First-principles data

A Si atom (bonded to 2 Cl, and to 3 Mo of the surface) of intact adsorbed SiCl2 on adsorbate-free Mo (110) facet (coverage = 0.89/nm2) was studied in r²SCAN on r²SCAN+rVV10 geometries (remark: at best metastable, as a reacted form is lower), where its Bader charge of Si (ground state) equals 0.72 e, its Bader charge of Si (with the core hole, counting its charge) equals 0.12 e and its adsorbate's gain of Bader electrons with the core hole (which overstates the charge transfer) equals 1.21.
Within r²SCAN on r²SCAN+rVV10 geometries, a surface Si atom (bonded to 4 Ni and Si, and to O of the adsorbate; level with the adsorbate-free surface's top heavy atom) beside intact adsorbed Si(OEt)4 on bare NiSi(010), in the setting Pnma, whose b is the shortest axis (coverage 0.44 per nm²) (remark: the thin slab distorts; the surface is metastable, as it has a lower form) is found to have a Bader charge of Si (ground state) of 0.67 e and a Bader charge of Si (with the core hole, counting its charge) of -0.03 e.
Within r²SCAN on r²SCAN+rVV10 geometries, a Si atom (in SiH2; bonded to 2 H, and to 4 Cu of the surface) of reacted SiH2I2 (split into SiH2 (on Cu) and 2 × I (on Cu)) on adsorbate-free Cu (100) facet (coverage = 0.99/nm2) (remark: other products may be lower) is found to have a Bader charge of Si (ground state) of 1.23 e, a Bader charge of Si (with the core hole, counting its charge) of 0.25 e and an adsorbate's gain of Bader electrons with the core hole (which overstates the charge transfer) of 1.37.
Within r2SCAN, an added Si atom (bonded to 8 Mo at 2.47 to 3.05 Å; 0.4 Å into the electrode from the electrode's outer plane) at Si on Mo's site (0.4 Å into the electrode from the electrode's outer plane) in a stack of m-HfO2(010) between two Mo(110) contacts (5.6 extra O/nm²) (remark: one small model of the interface; includes a wider rearrangement of the stack) is found to have a Bader charge of Si (ground state) of -0.44 e.